First-principles data

compound	case	functional	remark	result
amorphous indium-gallium oxide (1:5 In:Ga)	random atom, defect-free	LAK ΔSCF on r2SCAN geometries	not checked against measurements; a learned potential made the glass	Ga 2p BE shift vs. the defect-free film's Ga mean (average of 16 sites) -0.02 eV; Ga 2p core-level binding energy shift relative to the Ga average in the defect-free film (minimum over 16 sites) -0.52 eV; Ga 2p core-level binding energy shift relative to the Ga average in the defect-free film (maximum over 16 sites) 0.33 eV; Ga 2p binding energy shift scatter (1σ, 16 sites) 0.22 eV; mean Ga 2p binding energy of the 7 sites bound to 4 O minus that of all Ga atoms in the defect-free film 0.04 eV; mean Ga 2p binding energy of the 8 sites bound to 5 O minus that of all Ga atoms in the defect-free film -0.13 eV
a-In–Ga–Zn–O with cation ratio In:Ga:Zn = 1:2:1	Ga atom (neighbours O at 1.82, 1.88 and 1.94 Å; H at 1.60 Å; nearest metal Zn at 3.15 Å; 1.6 Å from the defect) at an O vacancy holding one H (charge +1; as H on metal; the missing O was bonded to 1 In, 1 Ga and 1 Zn; nearest metals Ga at 1.8 Å, Zn at 2.3 Å, In at 2.6 Å, Ga at 3.2 Å and Zn at 3.3 Å)	r2SCAN ΔSCF	not checked against measurements; a learned potential made the glass; without the cell's charged background, about 0.2 eV higher per unit of positive charge	ΔBE(Ga 2p) relative to the Ga mean in the defect-free film 0.22 eV
amorphous gallium-zinc oxide (5:1 Ga:Zn)	Ga atom (with a share of the trapped electrons; neighbours O at 1.87, 1.94, 1.95 and 2.03 Å; nearest metal Ga at 2.47 Å; 4.9 Å from the defect) at interstitial H (charge -1; as a hydroxyl; nearest metals Ga at 2.3 Å, Zn at 2.4 Å, Ga at 2.6 Å, Ga at 3.1 Å and Zn at 3.2 Å)	LAK ΔSCF on r2SCAN geometries	not checked against measurements; a learned potential made the glass; metals trap two of the electrons; without the cell's charged background, about 0.2 eV higher per unit of positive charge	ΔBE(Ga 2p) relative to the Ga mean in the defect-free film -0.98 eV
a-In–Ga–Zn–O with cation ratio In:Ga:Zn = 1:4:1	Ga atom (with a share of the trapped electrons; neighbours O at 1.89, 1.89 and 1.99 Å; nearest metal Ga at 2.43 Å; 1.57 Å from the defect) at an O vacancy (charge 0; the missing O was bonded to 3 Ga; nearest metals Ga at 1.5 Å, Ga at 1.6 Å, Ga at 2.6 Å, Ga at 3.5 Å and Zn at 3.5 Å)	LAK ΔSCF on r2SCAN geometries	not checked against measurements; a learned potential made the glass	ΔBE(Ga 2p) relative to the Ga mean in the defect-free film -0.15 eV
glassy Ga$_{2}$O$_{3}$	Ga atom (neighbours O at 1.85, 1.85 and 1.95 Å; H at 1.59 Å; nearest metal Ga at 3.09 Å; 1.59 Å from the defect) at an O vacancy holding two H (charge 0; as two H on metals; the missing O was bonded to 3 Ga; nearest metals Ga at 1.9 Å, Ga at 2.2 Å, Ga at 2.6 Å, Ga at 2.7 Å and Ga at 2.9 Å)	HSE06 ΔSCF on r2SCAN geometries	not checked against measurements; a learned potential made the glass	ΔBE(Ga 2p) relative to the Ga mean in the defect-free film -0.29 eV
amorphous indium-gallium oxide (2:1 In:Ga)	nearest metal to an H on metal at interstitial H (charge -1)	r2SCAN ΔSCF	not checked against measurements; a learned potential made the glass; without the cell's charged background, about 0.2 eV higher per unit of positive charge; some sites aren't minima in HSE06; some sites include a lasting rearrangement of the glass; most sites probably have a lower form	avg. ΔBE(Ga 2p) (11 Ga sites, vs. mean Ga BE of the defect-free film) -0.33 eV; lowest shift in Ga 2p core-electron binding energy (ΔCEBE) among 11 gallium sites, measured from the gallium mean in the defect-free film -0.63 eV; highest Ga 2p core-level shift among 11 Ga sites, relative to the mean Ga 2p binding energy of the defect-free film 0.00 eV; ΔE$_{B}$(Ga 2p) averaged over the 5 sites with a first coordination shell of 3 O and 1 H, measured from the mean Ga value in the film without defects -0.32 eV; ΔE$_{B}$(Ga 2p) averaged over the 5 sites with a first coordination shell of 4 O and 1 H, measured from the mean Ga value in the film without defects -0.28 eV